crystal	system	method	remark	result
O interstitial near the amorphous HfO2/amorphous InGaZn4O7 interface	1.0 Å from interface 2 in a-InGaZn4O7, bonded to 2 O for q = +2 and to 2 Hf + 1 Zn for q = -2	HSE06	one site in one model; a metastable level; the glass itself may hold the carrier; includes a wider rearrangement of the stack; not converged with the cell's size; its depth differs with its charge; this method missed its lab check	transition level above valence band of amorphous InGaZn4O7 (-1/-2) 1.49 eV; transition level below conduction band of amorphous InGaZn4O7 (-1/-2) 0.98 eV; transition level above valence band of amorphous HfO2 (-1/-2) 1.51 eV; transition level below conduction band of amorphous HfO2 (-1/-2) 4.04 eV
W on Zn's site near the interface of amorphous Al2O3 on amorphous InGaZn4O7	0.0 Å into the amorphous Al2O3 from interface 1	r2SCAN	one site in one model; one charge is only metastable; a lower electronic state wasn't relaxed; the same calculation in HSE06 missed its lab check	transition level above valence band of amorphous InGaZn4O7 (+1/0) 2.65 eV